Simulation summary

Within DFT (r2SCAN), TaPt3 intermetallic [Pmmn] is found to have a net moment of 0.0 μB per atom.